Simulation summary

crystal & functional & remark & theoretical gap with tail states [eV] \\
\hline
glassy Si0.58Y0.37Ti0.05O1.507N0.205 & HSE06 hybrid DFT & a learned potential made the glass & 4.125 \\
glassy La0.52Si0.48O1.02N0.48 & HSE06 hybrid DFT & a learned potential made the glass & 4.082 \\
amorphous Si50Y26Sc24 oxide & HSE06 hybrid DFT & a learned potential made the glass & 5.789 \\
glassy 85.7SiO2·9.1Ta2O5·5.1La2O3 & HSE06 hybrid DFT & a learned potential made the glass & 5.469 \\
glassy 83.6SiO2·5.8Sc2O3·10.6TiO2 & HSE06 hybrid DFT & a learned potential made the glass & 4.968 \\
glassy 55.5SiO2·15.6Y2O3·28.9MgO & HSE06 hybrid DFT & a learned potential made the glass & 5.625 \\
amorphous La56Si44 oxynitride with 30% N & HSE06 hybrid DFT & a learned potential made the glass & 4.103 \\
glassy 95.3SiO2·4.7Ta2O5 & HSE06 hybrid DFT & a learned potential made the glass & 5.725 \\
glassy 73.7SiO2·17Al2O3·9.4MgO & HSE06 hybrid DFT & a learned potential made the glass & 5.786 \\
glassy 76.5SiO2·19.1Al2O3·4.3Y2O3 & HSE06 hybrid DFT & a learned potential made the glass & 5.865 \\
glassy 67.5SiO2·22.7Al2O3·9.8TiO2 & HSE06 hybrid DFT & a learned potential made the glass & 4.789 \\
glassy 96.9SiO2·3.1Y2O3 & HSE06 hybrid DFT & a learned potential made the glass & 6.270 \\
glassy Si0.85Mg0.15O1.255N0.396 & HSE06 hybrid DFT & a learned potential made the glass & 4.612 \\
amorphous Si69Ta21Al10 oxynitride with 20% N & HSE06 hybrid DFT & a learned potential made the glass & 3.824 \\
amorphous Al56Si31Mg13 oxide & HSE06 hybrid DFT & a learned potential made the glass & 5.135 \\
amorphous Si58Sr31Y11 oxide & r2SCAN meta-GGA & a learned potential made the glass & 4.382 \\
glassy 78.8SiO2·17.6La2O3·3.6Al2O3 & HSE06 hybrid DFT & a learned potential made the glass & 5.949 \\
glassy 29.4La2O3·52.9SiO2·17.6Al2O3 & r2SCAN meta-GGA & a learned potential made the glass & 4.266 \\
amorphous Si55Y45 oxynitride with 19% N & r2SCAN meta-GGA & a learned potential made the glass & 3.935 \\
glassy Si0.64Mg0.26Sc0.1O1.358N0.221 & HSE06 hybrid DFT & a learned potential made the glass & 4.729 \\
glassy La0.54Si0.46O1.53N0.133 & HSE06 hybrid DFT & a learned potential made the glass & 4.896 \\
glassy 94SiO2·6MgO & HSE06 hybrid DFT & a learned potential made the glass & 6.105 \\
glassy Si0.67La0.33O1.335N0.334 & HSE06 hybrid DFT & a learned potential made the glass & 4.727 \\
glassy 69.3SiO2·17.6Sc2O3·13.1Al2O3 & HSE06 hybrid DFT & a learned potential made the glass & 5.734 \\
glassy 95.8SiO2·4.2La2O3 & HSE06 hybrid DFT & a learned potential made the glass & 6.140 \\
glassy 91.9SiO2·5.4Sc2O3·2.7Y2O3 & HSE06 hybrid DFT & a learned potential made the glass & 5.928 \\
glassy Na22.22Si22.22O55.56 & HSE06 hybrid DFT & a learned potential made the glass & 5.22 \\
glassy Si0.6Sr0.4O1.011N0.393 & HSE06 hybrid DFT & a learned potential made the glass & 4.244 \\
glassy 31Al2O3·27.8Ta2O5·41.3SiO2 & r2SCAN meta-GGA & a learned potential made the glass & 3.744 \\
glassy 93SiO2·7SrO & HSE06 hybrid DFT & a learned potential made the glass & 5.583 \\
glassy 87.6SiO2·12.4Sc2O3 & HSE06 hybrid DFT & a learned potential made the glass & 5.720 \\
glassy 74.9SiO2·17La2O3·8.2TiO2 & HSE06 hybrid DFT & a learned potential made the glass & 4.836 \\